Computed values

dissociation of adsorbed SiCl3 into adsorbed SiCl2 and Cl on Mo(110)
functional: r2SCAN+rVV10//rev-vdW-DF2
remark: not checked against measurements
reaction energy at infinite separation of the adsorbed species: -1.00 eV

reaction Ru(acac)2(CO)2* + O* → Ru(acac)2(CO)* + CO2* on Ru(10-15), acac: acetylacetonate
functional: optB88-vdW//rev-vdW-DF2
remark: this method puts whole depositions too far uphill
reaction energy at infinite separation of the adsorbed species: -1.38 eV